- NH4CdBr3 [No. 62]: r2SCAN+rVV10 shifted to the HSE06 gap direct absorption onset at α = 1 μm⁻¹ 4.23 eV, computed absorption threshold measured from the band-gap energy 0.17 eV, direct absorption onset at α = 10 μm⁻¹ 5.00 eV, optical absorption coefficient for vertical transitions at a wavelength of 589 nm 0.00 per μm, limiting efficiency of a 0.5-micrometre-thick solar cell based on the direct absorption spectrum 0.0 %